Computed values

## amorphous phase of In-Ga-Zn-O with 5:1:3 cation stoichiometry, In atom (bonded to 6 O at 2.13 to 2.34 Å), defect-free, quenched sample 1
r²SCAN results
remark: such values missed their lab check, which had only other elements; a learned potential made the glass
¹¹⁵In NQCC (C_Q): -164 MHz
asymmetry parameter of the nuclear quadrupole interaction: 0.89

## HF2⁻ attack on SiH(SiH3)2-H (a cluster representing silicon) with Si–H cleavage in water, 4 further explicit waters, etchant at 1 mol/L, associative path
PBE0-D3(BJ)/SMD//B3LYP-D4 results
remark: this method missed its lab check; the change with temperature is unreliable
lg(k/s⁻¹) per bond from Eyring theory at 80 °C and c(etchant) = 1 mol/L: 0.0

## bare Rh(111), C atom (in C4H4S; bonded to H and 2 C, and to Rh of the surface; one of 2 alike) of reacted thiophene (rearranged), coverage 1.01 per nm²
r2SCAN on r2SCAN+rVV10 geometries results
remark: other products may be lower
Q_Bader of C (ground state): -0.14 e
C Bader charge (core-hole state, incl. hole charge): -1.18 e
extra electrons in the adsorbate's Bader volumes with the core hole relative to the ground state (overestimate of charge transfer): 0.90
range (max − min) of C 1s shifts over like atoms in the initial-state approximation: 0.27 eV

## a-Al2O3 slab with 7.2 surface OH per nm², reaction O-H* + Ru(EtCp)2 → O-Ru(EtCp)* + EtCpH (Ru(EtCp)2 = bis(ethylcyclopentadienyl)ruthenium), 1.11 nm² cell, gas at 10 Pa
transition-state theory on r2SCAN+rVV10 results
remark: this method missed its lab check on sticking probabilities; one patch of a glass that a learned potential made; the slab has a lower form
common logarithm of the rate coefficient for the reverse process (per second) at 250 °C: 8.6
log10 of the reaction probability at 250 °C: -15.4

## 5-layer-thick WS2 nanosheet stacked as AbA BcB CaC AbA BcB, sites lettered from the bottom, anions in capitals
rev-vdW-DF2 with spin-orbit coupling results
remark: not checked against measurements
zone-center VBM energy with the top-side vacuum level set to zero: -5.448 eV
VBM weight on layer 1 from the bottom: 1 %
VBM weight on layer 2 from the bottom: 8 %
VBM weight on layer 3 from the bottom: 29 %
VBM weight on layer 4 from the bottom: 45 %
VBM weight on layer 5 from the bottom: 17 %

## zirconium-doped wurtzite Zn0.67Mg0.33O (2.08% of the cation sites) with 2.08% compensating cation vacancies, stress-free, one quasi-random Zn30Mg16ZrO48 cell, single domain
HSE06 results
remark: not checked against measurements
C11: 198 GPa
C12: 111 GPa
C13: 95 GPa
C33: 155 GPa
C44: 47 GPa

## reaction MoH(NH3)Cp2* → MoHCp2* + NH3* on Mo/N-terminated β-Mo2N(001)
r2SCAN+rVV10//rev-vdW-DF2 results
remark: the same calculation in rev-vdW-DF2 missed its lab check
energy barrier for the surface reaction from the adsorbed initial state: 0.62 eV

## B2 MgAu (Pm-3m), averaged over orientations, single crystal with fully diffuse surfaces
PBEsol + a Boltzmann size-effect model results
remark: not checked against measurements; its bulk resistivity comes from a calculation that missed its lab check
resistivity at 295 K for a film thickness of 5 nm: 13.8 μΩ-cm
resistivity at 295 K for a film thickness of 10 nm: 9.86 μΩ-cm
resistivity at 295 K for a film thickness of 20 nm: 7.71 μΩ-cm
resistivity at 295 K for a film thickness of 50 nm: 6.37 μΩ-cm

## initially unpassivated iridium (111) surface with fluorine adsorbed to an areal density of 5.2 atoms/nm², reaction HF(g) → F(surface) + 1/2 H2(g), 0.76 nm² cell
RPBE//r2SCAN+rVV10 results
remark: r2SCAN+rVV10 missed its lab check
mean energy change of the reaction on going from zero to this coverage: 0.58 eV

## amorphous phase of In-Ga-Zn-O with 2:1:1 cation stoichiometry, O atom (bonded to 1 Ga and 2 Zn; 3.19 Å from the defect) at interstitial H (charge +1; as a hydroxyl; nearest metals Zn at 2.2 Å, Ga at 2.4 Å, Zn at 2.4 Å, In at 2.6 Å and In at 2.8 Å)
r²SCAN results
remark: not checked against measurements; a learned potential made the glass; without the cell's charged background, about 0.2 eV higher per unit of positive charge; with the core hole its sign may differ
initial-state chemical shift of the O 1s binding energy from its mean in the defect-free film: 0.07 eV
initial-state oxygen 1s core-electron binding energy minus that of the same atom without the defect: 0.02 eV

## otherwise clean Si(001)-2×1, band of the symmetric Si-H stretch of SiH2 bonded to two Si (one mode per cell) at the reacting site before the step SiH2* → Si* + H2(g) (bridging the two atoms of one dimer (Si and Si)), 2.4 nm² cell
GGA-PBEsol results
harm. freq.: 2120 cm-1

## α-quartz SiO2 (P3221), Au on Si's site, charge +1, spin 1, about C1 symmetry, nucleus: O with 1 Si at 1.65 Å and 1 Au at 1.87 Å, 1.87 Å from the atom with the most spin, the higher in isotropic coupling's size of 2 such
HSE06 results
isotropic ¹⁷O hyperfine constant A_iso: -12.6 MHz
b(¹⁷O) in A∥ = a + 2b: -29.8 MHz
oxygen-17 quadrupole coupling constant (QCC): 8.35 MHz
nuclear quadrupole coupling asymmetry η: 0.71
net spin within the atom's Voronoi cell: 0.360 electrons
Ns↑ − Ns↓ in the atom's PAW sphere: 0.006 electrons

## nickel disilicide (Fm-3m), shear displacement by [100] across the (001) plane, between atomic planes 1.39 Å apart, under 3% tensile strain along the plane's normal, counting the work against that constant stress
LDA on r2SCAN geometries results
remark: not checked against measurements
γus (normal relaxation only): 1521 mJ/m²

## aqueous-phase Si(OH)3-H, before any attack on the bond shown by the dash
B3LYP-D4/C-PCM results
Si(central)–H(leaving) bond length: 1.467 Å

## H_i near the SiO2/4H-SiC interface, polar (0001) and (000-1) faces, 4.7 Å into the 4H-SiC from interface 2, the C face, (000-1), of 4H-SiC against SiO2, bonded to 1 C + 1 Si at charge +1, bonded to 3 Si at charge -1
HISS results
remark: one site in one model; the same calculation in HSE06 missed its lab check
Hubbard U of the defect level, U_eff, with q = 0 as the middle charge state: -1.23 eV

## baddeleyite-type hafnium dioxide, Si on the Hf site, in its lowest form at each charge
DD-r2SCAN results
remark: not checked against measurements
relaxation volume of the defect with charge +1, electron chemical potential at the VBM: -4.4 Å3
relaxation volume ΔV_rel of the +1 charge state, Fermi energy at the conduction band edge: -3.1 Å3